When W2P3 [C2/m] is calculated with r2SCAN, the shortest interatomic distance is 2.233 angstrom.

When MgSnSi2O6 [C2/c] is calculated with HSE06, the shortest interatomic distance is 1.603 angstrom.

When Ca3Mg2Al7 [C2/m] is calculated with PBEsol, the shortest interatomic distance is 2.759 angstrom.

We ran HSE06 on InAl3AsSb3 [Cm] and found that its shortest interatomic distance is 2.484 angstrom.

When SrCuMnSe3 [P2_1/m] is calculated with PBEsol, the shortest interatomic distance is 2.405 angstrom.

When Na3HoCl6 [P2_1/c] is calculated with PBEsol, the shortest interatomic distance is 2.592 angstrom.

When CaPSe3 [P2_1/c] is calculated with PBEsol, the shortest interatomic distance is 2.192 angstrom.

We ran HSE06 on Ga2SSeTe [Cm] and found that its shortest interatomic distance is 2.321 angstrom.

When Pb5HgTe6 [C2/m] is calculated with r2SCAN, the shortest interatomic distance is 3.127 angstrom.

We ran HSE06 on CsAuTeSe2 [C2/c] and found that its shortest interatomic distance is 2.418 angstrom.

When HfNb2Mo8 [C2/m] is calculated with r2SCAN, the shortest interatomic distance is 2.711 angstrom.

We ran r2SCAN on La6Te3SeS2 [C2/m] and found that its shortest interatomic distance is 2.938 angstrom.

When ScBiS3 [P2_1/m] is calculated with HSE06, the shortest interatomic distance is 2.539 angstrom.

When CuMnBiSe3 [P2_1/m] is calculated with r2SCAN (remark: not the ground state), the shortest interatomic distance is 2.437 angstrom.

We ran r2SCAN on La3IrPt2 [C2/m] and found that its shortest interatomic distance is 2.852 angstrom.

When SrCa2Cu9 [C2/m] is calculated with r2SCAN, the shortest interatomic distance is 2.495 angstrom.

We ran r2SCAN on InAuAs2 [C2/m] and found that its shortest interatomic distance is 2.477 angstrom.

When La3Au4Sn2 [C2/m] is calculated with r2SCAN, the shortest interatomic distance is 2.757 angstrom.

We ran r2SCAN on La2ZnSi [P2_1/m] and found that its shortest interatomic distance is 2.544 angstrom.

When Mg2La3In4 [C2/m] is calculated with r2SCAN, the shortest interatomic distance is 2.883 angstrom.

When the V (0001) surface [Im-3m] (film 10.6 angstroms in thickness) is calculated with r2SCAN (remark: doubtful), the shortest interatomic distance is 2.268 angstrom.

We ran r2SCAN on Cs2NaVO4 [P21/m] and found that its shortest interatomic distance is 1.709 angstrom.

When HfAu5 [C2/m] is calculated with r2SCAN, the shortest interatomic distance is 2.837 angstrom.

When Au5Zn2Ga2 [C2/m] is calculated with PBEsol, the shortest interatomic distance is 2.576 angstrom.